First-principles data

crystal; symmetry; system; functional; remark; result; experimental value
rock-salt YS; Fm-3m; -; r²SCAN; -; lattice constant a 5.5261 Å; a = 5.496 Å (cubic)
the gas-phase dissociative ionization e⁻ + InBrI → InI⁺ + Br + 2 e⁻; -; -; PBE0-D3(BJ)//ωB97X-D3(BJ); not checked against measurements; thermochemical threshold energy at 0 K 10.35 eV; -
MoO₂(C₂H₄)Cl on the (110) surface of molybdenum; -; -; rev-vdW-DF2; -; "shortest bond from adsorbate Mo to surface Mo 2.45 Å; shortest bond from adsorbate C to surface Mo 2.23 Å; shortest bond from adsorbate H to surface Mo 2.06 Å; shortest bond from adsorbate Cl to surface Mo 2.60 Å; shortest bond from adsorbate O to surface Mo 2.11 Å; Mo-C bond length within the adsorbate 2.32 Å"; -
Th2S3-type Ti₂O₃; -; -; optB88-vdW//rev-vdW-DF2; not checked against measurements; "harmonic free energy of formation at 200 °C (from solid Ti and O2 gas at 1 bar) -2.862 eV/atom; harmonic free energy of formation at 300 °C (from solid Ti and O2 gas at 1 bar) -2.801 eV/atom; harmonic free energy of formation at 400 °C (from solid Ti and O2 gas at 1 bar) -2.740 eV/atom"; -
the gas-phase ion-pair formation e⁻ + SiCl(OH) → SiCl⁺ + OH⁻ + e⁻; -; -; ωB97M-V//ωB97X-D3(BJ); not checked against measurements; thermochemical threshold energy at 0 K 10.79 eV; -
wurtzite Al₀.₆₇Sc₀.₃₃N with 2.08% Zn on the cation sublattice and 2.08% O on the anion sublattice; -; unstressed single-domain crystal, disorder represented by a single Al₃₁Sc₁₆ZnN₄₇O quasirandom cell; GGA-PBEsol; not checked against measurements; "elastic constant C11 293 GPa; elastic constant C12 151 GPa; elastic constant C13 132 GPa; elastic constant C33 172 GPa; elastic constant C44 95 GPa"; -
a-In–Ga–Zn–O with cation ratio In:Ga:Zn = 1:1:2; -; Zn atom (bonded to 4 O at 1.93 to 2.04 Å) (the lower in coupling of 2 such), quenched sample no. 4, free of defects; HSE06 on r²SCAN geometries; "such values missed their lab check; a learned potential made the glass"; quadrupole coupling C_Q of ⁶⁷Zn -15.2 MHz; -
amorphous InGaZnO4; -; "O atom (bonded to 1 In, 1 Ga and 2 Zn; 3.37 Å from the defect) at an O vacancy (charge 0; the missing O was bonded to 1 In, 1 Ga and 1 Zn; nearest metals In at 1.4 Å, Ga at 1.6 Å, Zn at 2.3 Å, Zn at 2.8 Å and Zn at 3.0 Å)"; r²SCAN; "such values missed their lab check; a learned potential made the glass"; "quadrupole coupling C_Q of ¹⁷O -1.44 MHz; field-gradient asymmetry η 0.41"; -
fourth transition state in the aqueous cleavage of the Si-N bond of SiF3-N(SiH3)2 (a cluster model of silicon nitride) by acid hydrolysis with H3O⁺; -; "3 further explicit waters, etchant at 1 mol/L, associative path; at this point: Si-N breaks"; B3LYP-D4/C-PCM; -; "Si-N distance (bond to the leaving group) 2.548 Å; magnitude of the imaginary frequency 93 cm-1"; -
pristine ruthenium (0001) substrate; -; Cl atom (bonded to Si) of intact adsorbed Si(nPr)Cl3, surface coverage 0.99 nm⁻²; PBEsol ΔSCF on r²SCAN+rVV10 geometries; "its lab check passed, but had no case like this; at best metastable, as a reacted form is lower; the hole is probably overscreened in this small cell; a charge-transfer final state, so the main line may lie higher"; core-level Cl 2p3/2 binding energy (from the Fermi level, calibrated to one measured line) 200.44 eV; -
peroxide defect (q = +2) formed by hole self-trapping in amorphous Ga-Zn oxide with Ga:Zn = 5:1; -; on atoms within a few Å of an O site at the top of the valence band, originally bonded to Ga at 1.75 Å, Ga at 1.79 Å; HISS; "a learned potential made the glass; not checked against measurements, and a related check on crystals missed; one site in one model"; "transition level below conduction band (+2/0) 3.00 eV; transition level above valence band (+2/0) 1.38 eV"; -
a-In–Ga–Zn–O with cation ratio In:Ga:Zn = 5:1:3; -; O atom (bonded to 1 In and 3 Zn at 1.90 to 2.11 Å), quenched sample no. 3, free of defects; HSE06 on r²SCAN geometries; "such values missed their lab check; a learned potential made the glass; the sign means little, as η is near 1"; quadrupole coupling C_Q of ¹⁷O 1.97 MHz; -
wurtzite Al0.75Sc0.25N with Zn on 2.08% of the cation sites and O on 2.08% of the anion sites; -; stress-free, one quasi-random Al35Sc12ZnN47O cell, uniform polarization reversal through the layered hexagonal structure; GGA-PBEsol; -; spontaneous polarization (half the charge switched along c) 116.1 μC/cm²; -
added Pd atom in a-Ta₂N; -; largest interstitial voids as initial sites, relaxed, arithmetic mean over sites; PBEsol on r²SCAN geometries; "the same calculation in r2SCAN missed its lab check; a learned potential made the glass; other atoms move most in some hops; the glass settled further at some sites; single hops understate the barrier to diffusion"; "barrier of the easiest single hop 1.78 eV; solution energy at the easiest hop's saddle (against bulk Pd) 1.11 eV"; -
2H-MoS₂; P6₃/mmc; Cr(Mo); r²SCAN+rVV10; -; "unpaired electrons (charge 0) 0.0; unpaired electrons (charge -1) 1; local moment on the Cr atom (charge -1, in its PAW sphere) 1.48 μB"; -
gaseous MoO2Cl(OH); -; name: chloro(hydroxo)dioxomolybdenum; ωB97M-V//ωB97X-D3(BJ); not checked against measurements; "vertical ionization energy 11.77 eV; adiabatic ionization energy 11.26 eV; vertical electron affinity 1.23 eV; adiabatic electron affinity 2.23 eV; anion vertical detachment energy 3.10 eV"; -
dissociation step *CH₃C → *CH₃ + *C on the (110) facet of CoAl terminated by both Al and Co; -; -; harmonic transition-state theory on rev-vdW-DF2; "this method missed its lab check on barriers; a lower minimum than the products' lies just after the saddle"; log10 of the backward rate constant in s⁻¹ (300 °C, per site at unit coverages) 4.4; -
transition state of the gas-phase oxidative addition Ir(acac)(cod) + SiH4 → IrH(SiH3)(acac)(cod); -; "singlet path; acac: acetylacetonate, cod: 1,5-cyclooctadiene"; ωB97X-D3(BJ); -; "Si-H distance (breaking bond) 1.54 Å; Si-H Mayer bond order (breaking bond) 0.77; Ir-Si distance (forming bond) 2.90 Å; Ir-Si Mayer bond order (forming bond) 0.20; Ir-H distance (forming bond) 1.86 Å; Ir-H Mayer bond order (forming bond) 0.19"; -
Si–Si cleavage through H₃PO₄-assisted water attack on SiH(SiH₃)₂-SiH₃ (a molecular model of silicon) in aqueous solution; -; 3 additional explicit H₂O, etchant at 1 mol L⁻¹, associative reaction path; ωB97M-V/C-PCM//B3LYP-D4; "this method missed its lab check; the change with temperature is unreliable"; "log10 of the Eyring rate per bond in s⁻¹ (80 °C, 1 mol/L of etchant) -14.1; log10 of the Eyring rate per bond in s⁻¹ (160 °C, 1 mol/L of etchant) -11.0"; -
pristine rhodium (111) substrate; -; "Cl atom (in Cl5W; bonded to W, and to 2 Rh of the surface) of reacted WCl6 (split into Cl5W (on Rh) and Cl (on Rh)), surface coverage 1.01 nm⁻²"; r²SCAN ΔSCF on r²SCAN+rVV10 geometries; "not checked against measurements; other products may be lower"; "core-level Cl 2p3/2 binding-energy shift (relative to Cl bonded to W in gaseous WCl6, after adding the adsorbate-free surface's work function) -2.01 eV; initial-state part of the Cl 2p3/2 shift (relative to Cl bonded to W in gaseous WCl6, after adding the adsorbate-free surface's work function) 0.50 eV; final-state (screening) part of the Cl 2p3/2 shift (relative to Cl bonded to W in gaseous WCl6, after adding the adsorbate-free surface's work function) -2.51 eV"; -
elementary step RuCl₂(CO)₃* + * → RuCl(CO)₃* + Cl* on RuAl(100) with Al termination; -; -; optB88-vdW//rev-vdW-DF2; "the same calculation in rev-vdW-DF2 missed its lab check; it probably has a faster way to split; no saddle, as the path falls straight to the products"; "energy of the proposed path's top above the adsorbed reactant 0.19 eV; energy of the proposed path's top relative to the gas-phase reactant -4.43 eV"; -
a-SiO₂ slab with 4.1 surface OH per nm²; -; "reaction O-H* + MoO2Cl2 → O-MoO2Cl* + HCl at a full inhibitor layer of 1,2,4-triazole (bound by triazole + OH* → C2H2N3* + H2O; 3.4 per nm²), less one molecule per cell,, surface cell area 1.45 nm², p = 10 Pa"; transition-state theory on r²SCAN+rVV10; "not checked against measurements; one patch of a glass that a learned potential made; the slab has a lower form; with estimated vibrations"; "Arrhenius activation energy of the reaction from the adsorbed state (400 °C) 0.92 eV; log10 of the prefactor of the reaction from the adsorbed state in s⁻¹ (400 °C) 13.2; log10 of the rate constant of the reaction from the adsorbed state in s⁻¹ (400 °C) 6.4; log10 of the reaction probability per collision (400 °C) -3.2"; -
V_O near the a-HfO₂/1L-WSe₂ interface; -; 2.0 Å into the a-HfO₂ from interface 1; TASK; "one site in one model; one charge is only metastable; the same calculation in HSE06 missed its lab check"; transition level above valence band of monolayer WSe2 (+1/0) 1.75 eV; -
gaseous SO2Cl; -; name: chlorodioxosulfur; PBE0-D3(BJ)//ωB97X-D3(BJ); this method's mean absolute error is over its lab check's limit; adiabatic electron affinity 3.96 eV; -
amorphous In-Ga oxide (In:Ga = 1:5); -; "O atom (bonded to 3 Ga; 3.00 Å from the defect) at interstitial H (charge -1; as a hydroxyl; nearest metals Ga at 2.6 Å, Ga at 2.6 Å, Ga at 2.7 Å, Ga at 2.8 Å and Ga at 2.8 Å)"; HSE06 on r²SCAN geometries; "such values missed their lab check; a learned potential made the glass; metals trap two of the electrons, and in HSE06 such forms are almost never as stable as charge +1; includes a lasting rearrangement of the glass"; quadrupole coupling C_Q of ¹⁷O 5.80 MHz; -
amorphous InZnO_x (In/Zn = 5/1); -; "Zn atom (bonded to 5 O; 2.87 Å from the defect) at an O vacancy holding one H (charge -1; as H on metal; the missing O was bonded to 3 In; nearest metals In at 1.9 Å, In at 2.0 Å, In at 2.4 Å, In at 2.7 Å and Zn at 4.0 Å)"; HSE06 on r²SCAN geometries; "such values missed their lab check; a learned potential made the glass; the structure isn't a minimum in HSE06; it may ionize in a larger cell; metals trap two of the electrons, and in HSE06 such forms are almost never as stable as charge +1"; quadrupole coupling C_Q of ⁶⁷Zn 34.2 MHz; -
amorphous SiO₂ with one OH group per six Si atoms (Si₃₆O₇₅H₆ model); -; reaction Si-OH + H2 → Si-H + H2O of one molecule with one Si-OH bond, at one 1.62 Å bond picked as typical, with the attacked Si bonded to 4 O, and the leaving O to 1 H and 1 Si at an angle of 124° to the bond, at the transition state; r²SCAN+rVV10; the glass is a bond-switching model; "imaginary wavenumber with the rest of the glass held still 1211 cm-1; distance from the attacked Si to the leaving O 1.81 Å; distance from the attacked Si to the molecule's attacking H 1.72 Å; distance from the molecule's attacking H to the transferred H 1.11 Å; distance from the leaving O to the transferred H 1.14 Å"; -
the gas-phase dissociative ionization e⁻ + AlF2Cl → AlFCl + F⁺ + 2 e⁻; -; -; r²SCAN-D4//ωB97X-D3(BJ); not checked against measurements; thermochemical threshold energy at 0 K 24.00 eV; -
zinc-blende BP; -; C(B), N_defect = 1e20 cm^-3, charge state +1, free-carrier scattering omitted; PBEsol (partly with r²SCAN force constants) + T-matrix and Boltzmann transport; the same calculation in r2SCAN missed its lab check on dopants that give free carriers; "mean phonon-defect scattering rate from the force-constant change alone (1.5 THz) 0.0012 ns⁻¹; mean phonon-defect scattering rate from the force-constant change alone (2 THz) 0.0041 ns⁻¹; mean phonon-defect scattering rate from the force-constant change alone (3 THz) 0.024 ns⁻¹; mean phonon-defect scattering rate from the force-constant change alone (4 THz) 0.094 ns⁻¹; mean phonon-defect scattering rate from the force-constant change alone (6 THz) 1.0 ns⁻¹; mean phonon-defect scattering rate from the force-constant change alone (8 THz) 5.2 ns⁻¹"; -
HfO₂ (monoclinic, P21/c); -; ε_xx = ε_yy = +1% referred to the polar phase's (011) plane, this phase's own lowest-energy orientation; r²SCAN+rVV10; not checked against measurements; "shortest edge of the pseudocubic cell 4.970 Å; middle edge of the pseudocubic cell 5.218 Å; longest edge of the pseudocubic cell 5.283 Å"; -
monoclinic P21/c phase of ZrO₂ with 12.5% substitutional Nb on the cation sublattice, compensated by vacancies on 3.12% of the same sublattice; -; zero stress, one Zr₂₇Nb₄O₆₄ special quasirandom structure (SQS); r²SCAN+rVV10; -; "mean Bader charge of Nb 2.85 e; mean Bader charge of Zr 2.68 e; mean Bader charge of O -1.31 e"; -
trivalent silicon defect bonded to three oxygen atoms near the SiO₂/Si(001) interface in model 3; -; 3.6 Å into the amorphous SiO2 from interface 2, total charge 0, reaction: Si• + HCl → Si-Cl + H; LC-ωPBE; "one path at one site in one model; the released atom ends up bonded, not free; not checked against measurements"; forward barrier 0.41 eV; -